DFT results

Compound & Space group & Case & Method & Result \\
\hline
BN & Fmm2 & - & rVV10 & energy relative to the P-6m2 phase 1.97 meV/atom \\
CaV2O6 (calcium metavanadate) & C2/m, No. 12 & - & HSE06 hybrid DFT & theoretical minimum direct band gap 4.529 eV \\
Ge2SbGaTe5 & P3m1, No. 156 & -2% biaxial strain in the (0001) plane & rev-vdW-DF2 & strain component in the direction normal to (0001) 2.152 % \\
TlO4I & F-43m, No. 216 & - & DFT (PBE) & theoretical minimum direct band gap 2.629 eV \\